Calculated properties

compound, space group, system, theory, remark, result
gas-phase reaction Nb(OtBu)5 → Nb(OH)(OtBu)4 + Me2C=CH2, -, -, ωB97M-V, -, transition-state imaginary wavenumber (magnitude) 363 cm^-1; transition-state C-H bond length (bond being broken) 1.156 Å; transition-state O-C bond length (bond being broken) 2.718 Å; transition-state O-H bond length (bond being formed) 1.724 Å
interstitial hydrogen in amorphous indium gallium zinc oxide (In:Ga:Zn = 4:1:1), -, averaged over O sites coordinated by 3 In, r²SCAN, a learned potential made the glass; not checked against measurements, "relative energy with respect to the average oxygen site, charge +1 -0.30 eV"
process CH₃C(O)OOH + SiF₂(SiH₃)₂ → CH₃COOH + SiF₂(SiH₃)(OSiH₃) in the aqueous phase, -, "non-ionized species at 1 mol·L⁻¹ in pure water, solvent not modeled explicitly", ωB97M-V/C-PCM//B3LYP-D4, checked against only a few measurements, G(products) − G(reactants) at 25 °C -553.8 kJ/mol
AlHBr on Al-terminated Al₃Ti(110), -, -, rev-vdW-DF2, -, "total net Bader charge summed over the adsorbate atoms -0.72 e; adsorbate-induced work function change, one adsorbate per 1.4 nm² 0.35 eV; ω_max of the adsorbate (harmonic) 1264 cm^-1"
(0001)-oriented wurtzite Al₀.₆₇Sc₀.₃₃N between short-circuited tantalum-terminated TaN(111) electrodes, -, "monodomain ordered-alloy ferroelectric (zigzag minority-cation chains) 8 cation layers thick, B1 TaN constrained to its in-plane lattice, abrupt interfaces", r2SCAN+rVV10, "not checked against measurements; the electrode is strained by up to 5.4%; a band edge is near the Fermi level in r2SCAN+rVV10, so carriers may spill into the film", "normal component of the zero-field polarization for the geometry of the film's central layers, measured from the centrosymmetric layered hexagonal structure 101.2 μC/cm²; D-field in the middle of the film 99.0 μC/cm²"
"In-Ga-Zn oxide (amorphous, 1:3:6 metal atomic ratio)", -, "Ga atom (neighbours O at 1.83, 1.90 and 1.90 Å; nearest metal Zn at 2.93 Å; 1.81 Å from the defect) with the most spin in its sphere at an O vacancy (charge +1; the missing O was bonded to 2 Ga and 1 Zn; nearest metals Ga at 1.8 Å, Zn at 2.2 Å, Ga at 2.3 Å, Zn at 3.1 Å and Ga at 3.1 Å)", LAK on r2SCAN geometries, not checked against measurements; a learned potential made the glass; it may ionize in a larger cell; the isotropic part lacks core polarization; this form is never the stable one in HSE06, Fermi contact term of the ⁶⁹Ga nucleus 2766 MHz; smallest-magnitude ⁶⁹Ga A-tensor principal value 2694 MHz; intermediate-magnitude principal value of the ⁶⁹Ga hyperfine tensor 2695 MHz; ⁶⁹Ga hyperfine principal value (largest in magnitude) 2909 MHz
theta-Al₂O₃, C2/m, "migration of the germanium interstitial, path: the lowest for long-range travel along one line, charge 0", GGA-PBEsol, not checked against measurements, "minimum eigenvalue of ΔP_ij = P_ij(saddle) − ⟨P_ij(ground state)⟩, averaged over orientations, P being the elastic dipole tensor (positive for expansion) -7.9 eV; intermediate principal component of the activation elastic dipole, saddle point minus orientation-averaged ground state (positive if it expands the crystal) -5.3 eV; largest eigenvalue of ΔP_ij = P_ij(saddle) − ⟨P_ij(ground state)⟩ averaged over orientations (positive for lattice expansion) 6.3 eV"
3C-SiC, -, "lead at the carbon position, μ_i = μ_i(pure element) for every species", r2SCAN with HSE06 band edges, not converged with the cell's size; not checked against measurements, formation energy ΔE_f with the Fermi level at the center of the bandgap 9.64 eV; favored charge state for the Fermi level at the gap center 1 e